Calculated properties

When tetragonal LiFe2SiP [#107] is calculated with DFT (PBEsol), the mean density of states in a window of roughly ±0.2 eV centred on EF is 0.561 states/eV per atom, the isotropic shear modulus μ (Hill approximation) is 61.27 GPa, the Young's modulus (Voigt–Reuss–Hill average) is 160.7 GPa, the C11 is 220.3 GPa, the C12 is 93.85 GPa and the C13 is 105.1 GPa.
When orthorhombic MoIr5 [#65] (external pressure of 16 GPa) is calculated with DFT (PBEsol), the mean density of states in a window of roughly ±0.2 eV centred on EF is 0.697 states/eV per atom.
We ran rMS-RPBEl on rhombohedral In4BAs5 [#160] and found that its mean density of states in a window of roughly ±0.2 eV centred on EF is 0.043 states/eV per atom.
When tetragonal Al2NP [#115] (uniaxially strained by -2.4% along [100], zero transverse strain) is calculated with r2SCAN meta-GGA (remark: doubtful: the average over energy may be far from the value at the Fermi level itself, and can even change the other way), the mean density of states in a window of roughly ±0.2 eV centred on EF is 0.080 states/eV per atom.
We ran PBEsol+D3(BJ) on trigonal LaMgZn2Al2 [#164] and found that its mean density of states in a window of roughly ±0.2 eV centred on EF is 0.440 states/eV per atom.
We ran DFT (PBEsol) on tetragonal SrZrPd2 [#123] (ε_biax = -1% in the (001) plane) and found that its mean density of states in a window of roughly ±0.2 eV centred on EF is 0.663 states/eV per atom, its Fermi velocity averaged over the Fermi surface is 4.055 10⁵ m/s, its E_strain is 1.980 meV/atom and its mean biaxial stress (tension positive) is -1.442 GPa.
We ran optB88-vdW on orthorhombic WCoCu [#44] (fixed WCoPt cell) and found that its mean density of states in a window of roughly ±0.2 eV centred on EF is 0.796 states/eV per atom and its Fermi velocity averaged over the Fermi surface is 2.995 10⁵ m/s.
When trigonal Hf6CNO [#149] (uniaxial [1-100] strain of -1.5%) is calculated with HSE06 hybrid DFT, the mean density of states in a window of roughly ±0.2 eV centred on EF is 0.472 states/eV per atom, the E_strain is 3.154 meV/atom and the uniaxial stress (tension positive) is -4.293 GPa.
When TiMoGe [I4/mmm] is calculated with vdW-DF-C09, the mean density of states in a window of roughly ±0.2 eV centred on EF is 0.674 states/eV per atom.
When tetragonal Zr5MoSi4 [#83] is calculated with r2SCAN+SOC, the mean density of states in a window of roughly ±0.2 eV centred on EF is 0.452 states/eV per atom.
When hexagonal AlCu [#191] is calculated with HSEsol, the mean density of states in a window of roughly ±0.2 eV centred on EF is 0.248 states/eV per atom.
We ran DFT (PBEsol) on cubic CrMnCoSi [#216] (remark: doubtful) and found that its mean density of states in a window of roughly ±0.2 eV centred on EF is 0.303 states/eV per atom, its Fermi velocity averaged over the Fermi surface is 1.420 10⁵ m/s, its spin polarization near EF is 66.92 %, its isotropic shear modulus μ (Hill approximation) is 104.8 GPa, its Young's modulus (Voigt–Reuss–Hill average) is 271.5 GPa and its C11 is 306.8 GPa.
We ran DFT (PBEsol) on cubic AgGeSb [#216] and found that its mean density of states in a window of roughly ±0.2 eV centred on EF is 0.247 states/eV per atom and its Fermi velocity averaged over the Fermi surface is 6.265 10⁵ m/s.
When cubic La4O [#221] (ε_biax = -1.6% in the (110) plane) is calculated with DFT (PBEsol), the mean density of states in a window of roughly ±0.2 eV centred on EF is 1.038 states/eV per atom, the E_strain is 5.014 meV/atom and the mean biaxial stress (tension positive) is -1.914 GPa.
When tetragonal PtZn2Ga [#123] is calculated with r2SCAN meta-GGA, the mean density of states in a window of roughly ±0.2 eV centred on EF is 0.224 states/eV per atom, the orientationally averaged unscreened plasma frequency is 6.750 eV, the Drude ħω_p (ab-plane component) is 6.662 eV, the Drude plasma energy ħω_p along the c axis is 6.922 eV, the direction-averaged resistivity scaling figure of merit (ρ0λ) is 11.53 10⁻¹⁶ Ω m² and the basal-plane ρλ is 11.72 10⁻¹⁶ Ω m².
When hexagonal Hf3IrAl3Si2 [#189] is calculated with DFT (PBEsol), the mean density of states in a window of roughly ±0.2 eV centred on EF is 0.613 states/eV per atom, the isotropic shear modulus μ (Hill approximation) is 66.98 GPa, the Young's modulus (Voigt–Reuss–Hill average) is 175.6 GPa, the C11 is 214.6 GPa, the C12 is 119.3 GPa and the C13 is 118.1 GPa.